Calculated properties

formula & case & functional & shortest Ru-Ru bond length at the adsorbate/surface interface [Å] & shortest C-Ru distance (adsorbate C, surface Ru) [Å] & longest C–C bond in the adsorbed species [Å] & longest Ru-C bond length in the adsorbate [Å] \\
\hline
Ru(EtCp)(dmpd) adsorbed on Ru(10-15) precovered with 1.2 (EtCp) per nm² & 1.69 nm² cell, dmpd: 2,4-dimethylpentadienyl & rev-vdW-DF2 & 2.50 & 2.15 & 1.54 & 2.44 \\